(001)-oriented polar orthorhombic Hf0.5Zr0.5O2 (space group Pca2_1) between short-circuited titanium-terminated TiN(111) electrodes (8 cation planes thick, ordered alloy, rock-salt TiN strained to fit the film, abrupt single-domain model, polarization counted from cubic fluorite, with Ti in place of all the outermost cations at its top interface, at the bottom electrode) was studied in LDA on r2SCAN+rVV10 geometries (remark: the same calculation in r2SCAN+rVV10 missed its lab check; sensitive to spin; electrons in the film probably pin an interface's barrier; includes any change in the interface's bonding), where its switching-induced shift of the electron injection barrier (P away from minus toward the electrode) equals 0.41 eV.